[HSE06, as a correction to r²SCAN+rVV10] CuNbO3F (P-1), (010) surface: ionisation energy by HSE06 = 8.45 eV, electron affinity by HSE06 at the most stable face = 4.43 eV
[HSE06, as a correction to r²SCAN+rVV10] Sr2HfS4 (111) (#55) (remark: about 0.8 eV more on a face of like energy): ionisation energy by HSE06 = 4.78 eV, electron affinity by HSE06 at the most stable face = 2.38 eV
[HSE06, as a correction to r²SCAN+rVV10] cubic Pb2MgTeO6 (110) (remark: about 1.2 eV less on a face of like energy; the crystal distorts in a learned potential): ionisation energy by HSE06 = 6.99 eV, electron affinity by HSE06 = 2.78 eV
[HSE06, as a correction to r²SCAN+rVV10] LiNbO3-type ZnSnO3 (11-20): ionisation energy by HSE06 = 8.66 eV, electron affinity by HSE06 at the most stable face = 5.45 eV